DFT results

Compound & Symmetry & Method & Remark & Formation energy from the elements [eV per atom] & experiment \\
\hline
La$_{4}$Mg$_{4}$N$_{4}$O$_{3}$S & Cm & MACE-MPA-0 (machine-learned potential) & - & -1.77 & - \\
Al$_{2}$As$_{2}$BP & P3m1 & vdW-DF & doubtful: it includes the strain energy of another functional's geometry & -0.20 & - \\
TiAl5 & C2/m & PBEsol & - & -0.15 & - \\
KAlSe2 & C2/c & r²SCAN & - & -1.33 & - \\
YZnAsO & R-3m & SevenNet-0 (machine-learned potential) & - & -1.83 & - \\
Ba$_{3}$O$_{3}$S$_{2}$Si & R3m & r2SCAN+D3(BJ) & - & -2.67 & - \\
Sb$_{2}$Ti$_{8}$Zn & C2/m & PBEsol & - & -0.28 & - \\
AsMnRh & P6$_{3}$mc & PBEsol & - & -0.23 & - \\
AgCa$_{2}$ & P$\bar{6}$2m & r2SCAN+SOC & doubtful: it includes the strain energy of another functional's geometry & -0.22 & - \\
As$_{3}$Ga$_{7}$P$_{2}$Sb$_{2}$ & R3m & BEEF-vdW & doubtful: it includes the strain energy of another functional's geometry & -0.26 & - \\
ordered Mo$_{1.5}$W$_{1.5}$Si & R32 & AM05 & - & -0.27 & - \\
Al$_{3}$Ti$_{2}$ & P4/m & PBEsol & - & -0.43 & - \\
Nb$_{3}$S$_{4}$ & P6$_{3}$/m & r²SCAN & - & -1.32 & - \\
CuPd$_{4}$ & I4/mmm & HSE06 & doubtful: it includes the strain energy of another functional's geometry & -0.08 & - \\
β-plumbic oxide & - & SevenNet-l3i5 (machine-learned potential) & - & -0.83 & formation enthalpy -277.4 kJ/mol (tetragonal, 298 K) \\
Au4 Mn1 Y1 & P4/mmm & HSE06 & doubtful: it includes the strain energy of another functional's geometry & -0.57 & - \\
Ag$_{4}$Au$_{5}$Cu$_{6}$ & R3 & r2SCAN-L & - & 0.09 & - \\
Zr4Ga2Se3S5 & Cm & PET-OMat-S (machine-learned potential) & - & -1.24 & - \\
PbTe$_{3}$ & P4/nmm & rev-vdW-DF2 & doubtful: it includes the strain energy of another functional's geometry & -0.14 & - \\
CNSn$_{2}$Zr$_{4}$ & P$\bar{3}$m1 & r²SCAN & - & -1.07 & - \\
Al$_{2}$MoNbTi & P$\bar{1}$ & r²SCAN & - & -0.28 & - \\
AgGaMg$_{2}$S$_{2}$Se$_{2}$ & Fmm2 & SevenNet-l3i5 (machine-learned potential) & - & -0.90 & - \\
Ag$_{2}$GaInSr & Imm2 & PBEsol & - & -0.31 & - \\
ordered SnS$_{1.75}$Te$_{0.25}$ & Pm & optB88-vdW & - & -0.41 & - \\
AsGeY$_{2}$ & Cmcm & PET-OMAD-S (machine-learned potential) & - & -1.26 & - \\
Ag$_{2}$Ba$_{2}$CaS$_{4}$ & C2/m & vdW-DF-C09 & doubtful: it includes the strain energy of another functional's geometry & -1.70 & - \\
barium orthothiosilicate (Ba$_{2}$SiS$_{4}$) & P2$_{1}$/m & r²SCAN & - & -1.91 & - \\
GeIn$_{2}$S & I$\bar{4}$2d & PET-OMAD-S (machine-learned potential) & - & -0.21 & - \\
Cd$_{4}$Mg$_{2}$S$_{2}$Se$_{3}$Te & Cm & r²SCAN & - & -0.95 & - \\
Al$_{3}$Cu$_{2}$Ni$_{3}$ & P$\bar{1}$ & r2SCAN+rVV10 & doubtful: it includes the strain energy of another functional's geometry & -0.39 & - \\
Mg$_{2}$NiTe$_{3}$ & P6$_{3}$22 & PBEsol & not the ground state; doubtful & -0.44 & - \\
Au$_{2}$InSb & R$\bar{3}$m & PBEsol & - & -0.08 & - \\